First-principles data

ωB97M-V/SMD//B3LYP-D4 predicts that the aqueous reaction of water with the InP model cluster In(OH)₂(H₂O)-PH₂ that breaks the In–P bond (hydrolysis in pure H₂O, 4 explicit waters in addition to the reactants) (remark: this method missed its lab check; rough, as its top isn't a saddle; the metal has fewer neighbors than in many solids, so may react far more easily than its film; the metal may hold too few waters; ωB97M-V's barriers on metals are below measured ones) has a Gibbs energy barrier at 25 °C (largest rise from the reactants or any minimum reached first) of 107.9 kJ/mol and a log10 of the Eyring rate per bond in s⁻¹ (25 °C, in pure water) of -6.1.

PBE0-D3(BJ)/SMD//B3LYP-D4 predicts that the aqueous cleavage of the Si-Si bond of Si(GeH3)(SiH3)(OH)-SiH3 (a cluster model of SiGe) by F⁻ (3 further explicit waters, etchant at 1 mol/L, associative path) (remark: this method missed its lab check) has a Gibbs energy barrier at 25 °C (largest rise from the reactants or any minimum reached first) of 73.5 kJ/mol and a log10 of the Eyring rate per bond in s⁻¹ (25 °C, 1 mol/L of etchant) of -0.1.

r²SCAN-D4/SMD//B3LYP-D4 predicts that F⁻-induced Si–C bond scission in SiF₃–CH₃ (low-k SiCOH cluster model) in aqueous solution (plus 2 explicit H2O, etchant conc. 1 M, proceeding associatively) (remark: this method missed its lab check) has a Gibbs energy barrier at 25 °C (largest rise from the reactants or any minimum reached first) of 115.6 kJ/mol and a log10 of the Eyring rate per bond in s⁻¹ (25 °C, 1 mol/L of etchant) of -7.5.

PBE0-D3(BJ)/SMD//B3LYP-D4 predicts that the aqueous reaction Zn(OH)(H₂O)₂-OSn(OH)₃ + HCl (Zn-O scission, cluster model of In, Ga, Zn or Sn oxide, e.g. IGZO, ITO) (route starting with metal binding of the new group, in 1 M pre-associated etchant with 3 extra explicit solvent waters) (remark: this method missed its lab check; the metal has fewer neighbors than in many solids, so may react far more easily than its film; the metal may hold too few waters; ωB97M-V's barriers on metals are below measured ones; forms with a further bridge, which can be much lower, were left out) has a Gibbs energy barrier at 25 °C (largest rise from the reactants or any minimum reached first) of 26.9 kJ/mol and a log10 of the Eyring rate per bond in s⁻¹ (25 °C, 1 mol/L of preassociated etchant) of 8.1.

r²SCAN-D4/SMD//B3LYP-D4 gives the aqueous cleavage of the Si-O bond of Si(CH3)(OH)2-OSi(OH)3 (a cluster model of a low-k organosilicate) by acid hydrolysis with H3O⁺ (3 further explicit waters, etchant at 1 mol/L, associative path) (remark: this method missed its lab check; probably too high, as the hydronium must stay beside the bond) a Gibbs energy barrier at 25 °C (largest rise from the reactants or any minimum reached first) of 97.1 kJ/mol and a log10 of the Eyring rate per bond in s⁻¹ (25 °C, 1 mol/L of etchant) of -4.2.

LC-ωPBE-D3(BJ)/SMD//B3LYP-D4 predicts that the aqueous oxidation of the Si-H bond of Si(OSiH3)(SiH3)(OH)-H (a cluster model of silicon with oxygen) by peracetic acid (3 more waters included explicitly, 1 mol dm⁻³ etchant, oxidation proceeds stepwise) (remark: this method missed its lab check) has a Gibbs energy barrier at 25 °C (largest rise from the reactants or any minimum reached first) of 110.6 kJ/mol and a log10 of the Eyring rate per bond in s⁻¹ (25 °C, 1 mol/L of etchant) of -6.6.

LC-ωPBE-D3(BJ)/SMD//B3LYP-D4 predicts that attack by H₂O₂, with retention of its O–O bond, that ruptures the Mo–O bond of a MoO₂(OH)-OMoO₂OH cluster representing MoO₃ in aqueous medium (microsolvated by 3 extra waters, 1 mol/L etchant, metal binds the entering ligand first) (remark: this method missed its lab check; the metal has fewer neighbors than in many solids, so may react far more easily than its film; the metal may hold too few waters; ωB97M-V's barriers on metals are below measured ones; forms with a further bridge, which can be much lower, were left out) has a Gibbs energy barrier at 25 °C (largest rise from the reactants or any minimum reached first) of 52.4 kJ/mol and a log10 of the Eyring rate per bond in s⁻¹ (25 °C, 1 mol/L of etchant) of 3.6.

ωB97M-V/C-PCM//B3LYP-D4 gives the aqueous cleavage of the Ge-H bond of GeH(GeH3)(OH)-H (a cluster model of germanium) by F⁻ (3 further explicit waters, etchant at 1 mol/L, associative path) (remark: this method missed its lab check; rough, as its top isn't a saddle; ωB97M-V's barriers for Ge and SiGe are far above those from measured etch rates) a Gibbs energy barrier at 25 °C (largest rise from the reactants or any minimum reached first) of 140.7 kJ/mol and a log10 of the Eyring rate per bond in s⁻¹ (25 °C, 1 mol/L of etchant) of -11.9.

PBE0-D3(BJ)/SMD//B3LYP-D4 predicts that the silicon nitride wet-etch step in which water, aided by HF, cleaves the Si-N bond of the model cluster Si(OH)₃-NH₂ in aqueous solution (3 extra explicit H2O, [etchant] = 1 M, associative alternative to the lowest pathway found) (remark: this method missed its lab check; ωB97M-V's Si-N barriers are far below those from measured etch rates) has a Gibbs energy barrier at 25 °C (largest rise from the reactants or any minimum reached first) of 50.8 kJ/mol.

r²SCAN-D4/SMD//B3LYP-D4 predicts that the aqueous cleavage of the Si-O bond of Si(OH)-O at a bridgehead of the cage Si(OSiH2O)3SiH (a cluster model of SiO2) by water (microsolvated by 3 additional waters, in pure water, associative channel) (remark: this method missed its lab check) has a Gibbs energy barrier at 25 °C (largest rise from the reactants or any minimum reached first) of 79.3 kJ/mol and a log10 of the Eyring rate per bond in s⁻¹ (25 °C, in pure water) of -1.1.

ωB97M-V/SMD//B3LYP-D4 gives the aqueous oxidation of the Si-Ge bond of SiH-Ge at a corner of a ten-atom cage cut from silicon and capped with H, as on a (111) face, with Si elsewhere (a cluster model of SiGe) by H2O2 (concerted oxidation pathway, an alternative to the lowest one located, 3 additional explicit waters, etchant concentration 1 mol/L) (remark: this method missed its lab check; ωB97M-V's barriers for Ge and SiGe are far above those from measured etch rates) a Gibbs energy barrier at 25 °C (largest rise from the reactants or any minimum reached first) of 140.1 kJ/mol.

LC-ωPBE-D3(BJ)/SMD//B3LYP-D4 gives the aqueous cleavage of the Si-C bond of Si(OH)2F-CH3 (a cluster model of a low-k organosilicate) by OH⁻ (3 further explicit waters, etchant at 1 mol/L, associative path) (remark: this method missed its lab check) a Gibbs energy barrier at 25 °C (largest rise from the reactants or any minimum reached first) of 144.5 kJ/mol and a log10 of the Eyring rate per bond in s⁻¹ (25 °C, 1 mol/L of etchant) of -12.5.

PBE0-D3(BJ)/SMD//B3LYP-D4 predicts that the GeH(GeH₃)F-GeH₃ + CH3COOOH reaction (aqueous Ge-Ge oxidation, cluster model of Ge) (3 more waters included explicitly, 1 mol dm⁻³ etchant, oxidation proceeds stepwise) (remark: this method missed its lab check; ωB97M-V's barriers for Ge and SiGe are far above those from measured etch rates) has a Gibbs energy barrier at 25 °C (largest rise from the reactants or any minimum reached first) of 105.7 kJ/mol and a log10 of the Eyring rate per bond in s⁻¹ (25 °C, 1 mol/L of etchant) of -5.7.

ωB97M-V/SMD//B3LYP-D4 gives the breaking of the Ge-H bond by aqueous HF₂⁻ in germanium modeled as the cluster GeH(GeH₃)F-H (reactants plus 3 explicit H2O, etchant conc. 1 M, direct non-adduct route) (remark: this method missed its lab check; ωB97M-V's barriers for Ge and SiGe are far above those from measured etch rates) a Gibbs energy barrier at 25 °C (largest rise from the reactants or any minimum reached first) of 121.6 kJ/mol, a log10 of the Eyring rate per bond in s⁻¹ (25 °C, 1 mol/L of etchant) of -8.5 and a log10 of the second-order Eyring rate constant per bond in L mol⁻¹ s⁻¹ (25 °C, dilute limit) of -8.5.

LC-ωPBE-D3(BJ)/SMD//B3LYP-D4 predicts that HF-induced Si–C bond rupture in Si(OH)₃-CH₂SiH₃ (a molecular model of SiC or SiCO) in aqueous media (dissociative mechanism, 2 additional explicit waters, etchant concentration 1 mol/L) (remark: this method missed its lab check) has a Gibbs energy barrier at 25 °C (largest rise from the reactants or any minimum reached first) of 160.7 kJ/mol and a log10 of the Eyring rate per bond in s⁻¹ (25 °C, 1 mol/L of etchant) of -15.4.

PBE0-D3(BJ)/SMD//B3LYP-D4 predicts that the aqueous oxidation of the Si-H bond of Si(SiH3)3-H (a cluster model of silicon) by H2O2 with HCl (extra explicit H2O: 3, etchant: 1 M and preassociated, oxidation: single-step) (remark: this method missed its lab check) has a Gibbs energy barrier at 25 °C (largest rise from the reactants or any minimum reached first) of 117.2 kJ/mol and a log10 of the Eyring rate per bond in s⁻¹ (25 °C, 1 mol/L of preassociated etchant) of -7.7.